Simulation summary

When F2 adsorbed on amorphous Al2O3 with 7.2 OH per nm² (coverage 0.90 per nm², intact) is calculated with r²SCAN+rVV10 (remark: one small patch, and a learned potential made the glass; the surface is metastable, as it has a lower form; at best metastable, as a reacted form is lower in r2SCAN+rVV10), the shortest bond length between an F atom of the adsorbate and an O atom of the surface is 1.89 Å, the minimum H-bond length, surface O-H···F (H···acceptor distance) is 1.74 Å and the largest F-F bond length change, adsorbed minus free molecule is 0.240 Å.